Simulation summary

formula & space group & system & functional & remark & result \\
\hline
beta-Ga2O3 & C2/m & Se on O's site, on the 4i site with 3 Ga neighbours at a mean 1.91 Å & r²SCAN & this charge state isn't settled & distance from the Se atom to its nearest neighbour, O (charge +6) 1.72 Å; displacement of the Se atom from the lattice site (charge +6) 1.65 Å; distance from the Se atom to its nearest neighbour, O (charge +4) 1.80 Å; displacement of the Se atom from the lattice site (charge +4) 0.82 Å; distance from the Se atom to its nearest neighbour, O (charge +2) 1.86 Å; displacement of the Se atom from the lattice site (charge +2) 0.63 Å \\
baddeleyite-type HfO$_2$ & - & substitutional Se impurity at the O site, on the 4e site with 3 Hf + 1 O neighbours at a mean 2.19 Å & DD-RSH-CAM & - & distance from the Se atom to its nearest neighbour, O (charge +6) 1.70 Å; displacement of the Se atom from the lattice site (charge +6) 1.83 Å; distance from the Se atom to its nearest neighbour, O (charge +4) 1.76 Å; displacement of the Se atom from the lattice site (charge +4) 1.84 Å; distance from the Se atom to its nearest neighbour, O (charge +2) 1.98 Å; displacement of the Se atom from the lattice site (charge +2) 1.46 Å \\
cubic Y$_2$O$_3$ & - & substitutional Se impurity at the O site & r²SCAN & - & distance from the Se atom to its nearest neighbour, O (charge +1) 2.42 Å; displacement of the Se atom from the lattice site (charge +1) 0.81 Å \\
polar orthorhombic ZrO$_2$ & - & substitutional Se impurity at the O site, on the 4a site with 3 Zr + 1 O neighbours at a mean 2.23 Å & DD-RSH-CAM & this charge state isn't settled & distance from the Se atom to its nearest neighbour, O (charge +4) 1.76 Å; displacement of the Se atom from the lattice site (charge +4) 1.34 Å; distance from the Se atom to its nearest neighbour, O (charge +2) 1.83 Å; displacement of the Se atom from the lattice site (charge +2) 0.17 Å; distance from the Se atom to its nearest neighbour, Zr (charge 0) 2.43 Å; displacement of the Se atom from the lattice site (charge 0) 0.51 Å \\